Computed values

compound & system & functional & remark & areal density of contacts from the film's O to the electrode's Ru [per nm²] & shortest length of contacts from the film's O to the electrode's Ru [Å] & mean length of contacts from the film's O to the electrode's Ru [Å] & areal density of contacts from the film's Zr to the electrode's Ru [per nm²] & shortest length of contacts from the film's Zr to the electrode's Ru [Å] & mean length of contacts from the film's Zr to the electrode's Ru [Å] \\
\hline
a shorted capacitor of polar (Pca21) ZrO2 (111) between Ru(0001) electrodes & 6 cation planes thick, hcp Ru strained to fit the film, abrupt single-domain model, polarization counted from cubic fluorite, with 1 O added for each outermost cation at its top interface, polarized away from the top interface, at the interface that the polarization points away from & r2SCAN+rVV10 & not checked against measurements; the film reconstructed here & 32.8 & 2.00 & 2.04 & 8.8 & 3.60 & 3.74 \\